## Nb on Si's site in a stack of amorphous SiO2 between Mo(110) electrodes with 1.8 more O per nm², 2.6 Å from the electrode's outer plane at interface 1, at a site bonded to 4 O, 8.9×10¹³ per cm²
DFT-PBEsol results
remark: one site in one model; includes a wider rearrangement of the stack; not checked against measurements
formation energy at the electrode's Fermi level (against bcc Nb and Si): 0.25 eV

## one Hf atom on free-standing monolayer 1H-MoS2 with three empty S columns about one ring, at the transition state for passing through
r2SCAN+rVV10 results
distance of the atom from the monolayer mid-plane: 0.00 Å
Bader charge of Hf: 1.17 e
Hirshfeld spin population of Hf, N↑ − N↓: 0.18 Bohr magnetons
total magnetic moment: 2 Bohr magnetons
r_min(Hf–Mo): 2.31 Å
r_min(Hf–S): 2.69 Å

## atomic P adsorbed on Al-terminated RuAl(100)
optB88-vdW//rev-vdW-DF2 results
remark: the same calculation in rev-vdW-DF2 missed its lab check
formation energy relative to PH3(g) and H2(g): -1.29 eV

## missing O atom near the interface of SiO2 with 4H-SiC(1-100), 4.6 Å into the amorphous SiO2 from interface 2, at a site bonded to 2 Si, Fermi level at the VBM of 4H-SiC, against O2 molecules
hybrid DFT (HSE06) results
remark: one site in one model; not checked against measurements
defect formation energy in charge state +1: 4.51 eV
defect formation energy in charge state 0: 6.63 eV
defect formation energy in charge state -1: 10.05 eV
defect formation energy in charge state -2: 13.88 eV

## Al(CH3)2Cl2 adsorbed on the Al/Ni termination of NiAl(110)
rev-vdW-DF2 results
remark: this method missed its lab check
ΔEf [Al(s), CH4(g), HCl(g), H2(g) reference]: -2.00 eV

## Y-Zn compound YZn12 (I4/mmm), r2SCAN structure
hybrid DFT (HSE06) results
ρ₀λ product along a (constant mean free path approximation): 20.3 ×10⁻¹⁶ Ω m²
ρ₀λ product along c (constant mean free path approximation): 11.1 ×10⁻¹⁶ Ω m²
resistivity scaling figure of merit ρλ (constant-λ approximation, from orientation-averaged σ): 15.9 ×10⁻¹⁶ Ω m²

## silicon (Si), substitutional vanadium dopant
DFT (r2SCAN) results
remark: may be far off, from a poor partition
vanadium Bader net charge at a total defect charge of -1: 0.93 e

## Ca-Zr co-doped wurtzite AlN with 25% Ca and 25% Zr on the cation sites, stress-free, one quasi-random Al24Ca12Zr12N48 cell
hybrid DFT (HSE06) results
basal-plane static dielectric constant at fixed strain: 11.01
ε33^S (static): 15.81

## the gas-phase dissociative electron attachment e⁻ + RhFCl2 → RhCl2⁻ + F
CCSD(T)//ωB97X-D3(BJ) results
remark: not checked against measurements
thermochemical threshold at 0 K: -0.48 eV

## MeOH adsorbed on amorphous SiO2 with 4.1 OH per nm², coverage 0.69 per nm², intact
r2SCAN+rVV10 results
remark: one small patch, and a learned potential made the glass; the surface is metastable, as it has a lower form
total Bader charge summed over the adsorbate atoms, net of nuclear charge: 0.03 e
change in vacuum level on adsorption: -0.06 eV

## O-terminated TiN(111) (1 ML of O on the sites of the next N layer, with H on one third of the O atoms), F atom (bonded to Mo; F-Mo 1.85 Å; one of 2 alike) of intact adsorbed MoF6, coverage 1.08 per nm²
r2SCAN ΔSCF on r2SCAN+rVV10 geometries results
remark: not checked against measurements; an idealized termination; may be in another magnetic state; a bond of the surface opens; a charge-transfer final state, so the main line may lie higher
F 1s binding energy shift relative to F bonded to Mo in gas-phase MoF6 (work function of the adsorbate-free surface added): -6.37 eV
final-state contribution to the F 1s core-level shift relative to F bonded to Mo in gas-phase MoF6, with the work function of the adsorbate-free surface added: -3.29 eV

## Ru(10-15) with adsorbed cyclo-C(CHCH)CHCHCHCHCH
r2SCAN+rVV10//rev-vdW-DF2 results
remark: the same calculation in rev-vdW-DF2 missed its lab check
formation energy relative to CH4(g) and H2(g): 6.26 eV